| Compound | Space group | System | Functional | Remark | Surface energy per unit area [J/m2] |
|---|---|---|---|---|---|
| In5Bi | R32 | (10-10) surface, 6.6 Å film | HSE06 | doubtful: it includes the strain energy of another functional's geometry | 0.32 |
| SnTe2 | Pa-3 | (110) surface, 10.6 Å film | PET-MAD-S 1.6 (machine-learned potential) | - | 0.18 |
| Ca3InN3 | P63/m | (0001) surface, 10.0 Å film | r²SCAN | - | 0.63 |
| tetragonal HfPtPd$_2$ | I4/mmm, tetragonal | (100) facet, thickness t = 9.9 Å | rev-vdW-DF2 | doubtful: it includes the strain energy of another functional's geometry | 2.27 |
| orthorhombic Zr$_3$NbN$_3$ | Cmcm, orthorhombic | (110) facet, thickness t = 12.6 Å | r2SCAN+SOC | - | 2.99 |
| monoclinic Ag$_4$Al$_7$ | C2/m, monoclinic | (100) facet, thickness t = 9.1 Å | r²SCAN | - | 0.90 |
| hexagonal Be$_2$Hf | P6/mmm, hexagonal | (11-20) facet, thickness t = 3.8 Å | MACE-MPA-0 (machine-learned potential) | - | 2.21 |
| hexagonal HfAuAl | P-62m, hexagonal | (10-10) facet, thickness t = 5.8 Å | HSE06 | doubtful: it includes the strain energy of another functional's geometry | 2.21 |
| PoSe3 | Im-3m | (001) surface, 8.8 Å film | r²SCAN | - | 0.21 |
| rhombohedral AuSr2N | R-3m, No. 166 | (11-20)-oriented surface, 3.8 Å thick layer | vdW-DF2 | doubtful: it includes the strain energy of another functional's geometry | 0.51 |
| monoclinic HgZn$_4$S$_3$Te$_2$ | Cm, monoclinic | (010) facet, thickness t = 6.1 Å | r²SCAN | - | 0.34 |
| monoclinic NiWO$_4$ | - | (010) facet, thickness t = 5.6 Å | PBEsol | not the ground state | 1.05 |